DFT results

DFT-HSE06 predicts that the (Mg$_{Hf}$–V$_{O}$) defect complex in monoclinic HfO$_2$ (on O bonded to 3 Hf at 2.08 Å on average, magnetization 0 μB per cell at charge +2 and 1 μB per cell at charge +1) (remark: one charge is never the lowest (negative U); such energies were too low in their lab check) has a vertical emission energy for radiative electron capture at charge state +2 of 0.51 eV.